DFT results

r2SCAN meta-GGA gives an O atom (bonded to 1 In and 2 Ga; 2.72 Å from the defect) at an O vacancy holding two H (charge 0; as two H on metals; the missing O was bonded to 2 Ga and 2 Zn; nearest metals Zn at 1.9 Å, Ga at 2.0 Å, Ga at 2.1 Å, Zn at 2.4 Å and Zn at 3.4 Å) in amorphous In-Ga-Zn oxide (In:Ga:Zn = 1:3:2) (remark: such values missed their lab check; a learned potential made the glass) a quadrupole coupling C_Q of ¹⁷O of 5.46 MHz and a field-gradient asymmetry η of 0.58. r2SCAN meta-GGA predicts that an O atom (bonded to 3 In; 2.99 Å from the defect) at an O vacancy (charge 0; the missing O was bonded to 2 In and 1 Ga; nearest metals In at 1.6 Å, Ga at 1.6 Å, In at 2.3 Å, In at 3.2 Å and Ga at 3.5 Å) in amorphous InGaO_x (In/Ga = 3/1) (remark: such values missed their lab check; a learned potential made the glass) has a quadrupole coupling C_Q of ¹⁷O of 5.07 MHz and a field-gradient asymmetry η of 0.06. HSE06 on r2SCAN geometries gives an O atom (bonded to 4 In; 3.16 Å from the defect) at an O vacancy (charge +2; the missing O was bonded to 3 In; nearest metals In at 2.3 Å, In at 2.4 Å, In at 2.8 Å, In at 3.6 Å and In at 3.6 Å) in amorphous mixed oxide of indium, gallium and zinc in the atomic proportions 4:1:1 (remark: such values missed their lab check; a learned potential made the glass; includes a lasting rearrangement of the glass) a quadrupole coupling C_Q of ¹⁷O of 2.37 MHz. r2SCAN meta-GGA predicts that an O atom (bonded to 3 In and 1 Zn; 3.60 Å from the defect) at an O vacancy (charge +2; the missing O was bonded to 4 In; nearest metals In at 2.2 Å, In at 2.3 Å, In at 2.4 Å, In at 2.8 Å and Zn at 3.2 Å) in amorphous InZnO_x (In/Zn = 1/1) (remark: such values missed their lab check; a learned potential made the glass) has a quadrupole coupling C_Q of ¹⁷O of 2.41 MHz and a field-gradient asymmetry η of 0.27. r2SCAN with semicore states gives an O atom (bonded to 2 In and 1 Ga at 1.84 to 2.28 Å) in amorphous InGaO_x (In/Ga = 1/2) (defect-free, quenched sample 6) (remark: such values missed their lab check; a learned potential made the glass) a quadrupole coupling C_Q of ¹⁷O of 4.92 MHz. r2SCAN meta-GGA predicts that an O atom (bonded to 1 In and 2 Ga; 2.88 Å from the defect) at an O vacancy holding two H (charge +2; as one H on metal and a hydroxyl; the missing O was bonded to 2 In and 1 Ga; nearest metals Ga at 1.8 Å, In at 2.3 Å, In at 2.9 Å, In at 3.7 Å and Ga at 3.7 Å) in amorphous InGaO_x (In/Ga = 1/1) (remark: such values missed their lab check; a learned potential made the glass) has a quadrupole coupling C_Q of ¹⁷O of 4.03 MHz and a field-gradient asymmetry η of 0.28. LAK on r2SCAN geometries predicts that an O atom (bonded to 2 In, 1 Ga and 1 Zn; 3.83 Å from the defect) at interstitial H (charge -1; as H on metal; nearest metals Zn at 1.6 Å, In at 1.9 Å, Zn at 2.4 Å, Zn at 2.5 Å and Ga at 2.9 Å) in amorphous mixed oxide of indium, gallium and zinc in the atomic proportions 2:1:3 (remark: such values missed their lab check; a learned potential made the glass; usually not the lowest form at this charge) has a quadrupole coupling C_Q of ¹⁷O of 3.33 MHz. r2SCAN meta-GGA gives an O atom (bonded to 3 Ga; 3.68 Å from the defect) at an O vacancy (charge +2; the missing O was bonded to 3 Ga; nearest metals Ga at 1.6 Å, Ga at 2.1 Å, Ga at 2.2 Å, Ga at 3.1 Å and Ga at 3.3 Å) in Ga2O3 in the amorphous state (remark: such values missed their lab check; a learned potential made the glass; includes a lasting rearrangement of the glass) a quadrupole coupling C_Q of ¹⁷O of 6.23 MHz and a field-gradient asymmetry η of 0.48. HSE06 on r2SCAN geometries gives an O atom (bonded to 1 Ga and 3 Zn; 3.34 Å from the defect) at an O vacancy (charge 0; the missing O was bonded to 4 Zn; nearest metals Zn at 1.6 Å, Zn at 1.8 Å, Zn at 1.8 Å, Zn at 2.9 Å and Zn at 3.1 Å) in amorphous mixed oxide of indium, gallium and zinc in the atomic proportions 1:3:6 (remark: such values missed their lab check; a learned potential made the glass) a quadrupole coupling C_Q of ¹⁷O of 2.39 MHz. r2SCAN meta-GGA gives an O atom (bonded to 2 In and 1 Ga; 3.48 Å from the defect) at interstitial H (charge -1; as a hydroxyl; nearest metals Ga at 2.4 Å, Ga at 2.4 Å, In at 3.0 Å, In at 3.0 Å and Zn at 3.3 Å) in amorphous mixed oxide of indium, gallium and zinc in the atomic proportions 3:1:1 (remark: such values missed their lab check; a learned potential made the glass; metals trap two of the electrons, and in HSE06 such forms are almost never as stable as charge +1; includes a lasting rearrangement of the glass) a quadrupole coupling C_Q of ¹⁷O of 5.26 MHz and a field-gradient asymmetry η of 0.60. r2SCAN meta-GGA gives an O atom (bonded to 1 In and 3 Zn; 3.06 Å from the defect) at an O vacancy holding two H (charge 0; as two H on metals; the missing O was bonded to 1 In and 3 Zn; nearest metals Zn at 1.9 Å, Zn at 2.0 Å, In at 2.1 Å, Zn at 2.7 Å and Zn at 2.9 Å) in amorphous InZnO_x (In/Zn = 1/2) (remark: such values missed their lab check; a learned potential made the glass) a quadrupole coupling C_Q of ¹⁷O of 1.48 MHz and a field-gradient asymmetry η of 0.58. LAK on r2SCAN geometries gives an O atom (bonded to 2 In and 2 Zn at 1.92 to 2.21 Å) in amorphous mixed oxide of indium, gallium and zinc in the atomic proportions 2:1:2 (defect-free, quenched sample 7) (remark: such values missed their lab check; a learned potential made the glass) a quadrupole coupling C_Q of ¹⁷O of -2.91 MHz. LAK on r2SCAN geometries gives an O atom (bonded to 2 Ga and 1 Zn; 2.30 Å from the defect) at interstitial H (charge -1; as H on metal; nearest metals Ga at 1.5 Å, Zn at 2.1 Å, Ga at 2.5 Å, Ga at 2.8 Å and Ga at 2.9 Å) in amorphous Ga-Zn oxide (Ga:Zn = 5:1) (remark: such values missed their lab check; a learned potential made the glass; usually not the lowest form at this charge) a quadrupole coupling C_Q of ¹⁷O of 4.88 MHz. HSE06 on r2SCAN geometries gives an O atom (bonded to 4 Zn; 3.77 Å from the defect) at an O vacancy with one H 3.2 Å away (charge -1; as H on metal; the missing O was bonded to 4 Zn; the metals nearest to the vacant site are Zn at 1.5 Å, Zn at 1.6 Å, Zn at 2.0 Å, Zn at 2.7 Å and Zn at 3.2 Å) in amorphous InZnO_x (In/Zn = 1/3) (remark: such values missed their lab check; a learned potential made the glass; it may ionize in a larger cell; metals trap two of the electrons, and in HSE06 such forms are almost never as stable as charge +1) a quadrupole coupling C_Q of ¹⁷O of 2.59 MHz. LAK on r2SCAN geometries gives an O atom (bonded to 3 In; 3.56 Å from the defect) at an O vacancy with one H 2.1 Å away (charge -1; as H on metal; the missing O was bonded to 2 Ga and 1 Zn; the metals nearest to the vacant site are Ga at 1.6 Å, Zn at 1.9 Å, Ga at 1.9 Å, Ga at 2.7 Å and Zn at 3.4 Å) in amorphous mixed oxide of indium, gallium and zinc in the atomic proportions 2:1:1 (remark: such values missed their lab check; a learned potential made the glass; it may ionize in a larger cell; metals trap two of the electrons, and in HSE06 such forms are almost never as stable as charge +1) a quadrupole coupling C_Q of ¹⁷O of 3.36 MHz. HSE06 on r2SCAN geometries predicts that an O atom (bonded to 2 Ga and 2 Zn; 3.32 Å from the defect) at interstitial H (charge -1; as a hydroxyl; nearest metals Ga at 2.3 Å, Zn at 2.4 Å, Ga at 2.6 Å, Ga at 2.7 Å and Zn at 2.8 Å) in amorphous GaZnO_x (Ga/Zn = 1/2) (remark: such values missed their lab check; a learned potential made the glass; it may ionize in a larger cell; metals trap two of the electrons, and in HSE06 such forms are almost never as stable as charge +1) has a quadrupole coupling C_Q of ¹⁷O of -2.39 MHz.